Calculated properties

According to r2SCAN+rVV10, Ta3BN (No. 63) has a volume of 12.4 Å³/atom.
According to HSEsol, MgS2 (No. 205) has a calculated band gap of 3.49 eV.
At the GGA-PBE level, CsBaBe4As4 (No. 123) shows a formation energy of -0.46 eV/atom.
According to GGA-PBE, Fe5Al3O12 (No. 1) has a largest atomic moment of 3.63 μB and a magnetisation of 0.90 T.